Simulation summary

| Crystal | Symmetry | System | Functional | Remark | Result | observed |
|---|---|---|---|---|---|---|
| Cr2GaC | P63/mmc | - | r2SCAN meta-GGA | - | density 6.50 g/cm³; energy above competing phases -40 meV/atom; cohesive energy 4.46 eV/atom; states at Fermi level 0.37 per eV per atom | density = 6.81 g/cm³ (theoretical density from lattice parameters) |
| Ca3AlSb3 | Cmce | gap: HSE06, wavelength: 589, thickness: 500 | r2SCAN+rVV10 with independent particles and HSE06's gap, where absorption reaches 1 per μm | 0.61 eV above the gap | photon energy at which absorption reaches 1 per μm 1.55 eV | - |
| orthorhombic BaSbBr | Pnma | - | r2SCAN meta-GGA | - | volume 36 Å³ per atom | - |
| monoclinic ordered Ga0.5Al1.5O3 | Pc | - | DFT (PBE) | - | net magnetic moment 0.0 μB per atom | - |
| monoclinic Au2HgSe2 | C2/m | - | r2SCAN+rVV10 | - | calculated least direct gap 1.55 eV | - |
| monoclinic ReBiO5 | P21 | - | r2SCAN+rVV10 | - | density 7.11 g/cm³; energy above competing phases 6 meV/atom; cohesive energy 5.14 eV/atom | - |
| orthorhombic Mn2Li3P2F | Imm2 | - | r2SCAN meta-GGA | - | volume 15 Å³ per atom | - |
| cubic TiMnF6 | Fm-3m | - | r2SCAN+U | - | net magnetic moment 0.0 μB per atom | - |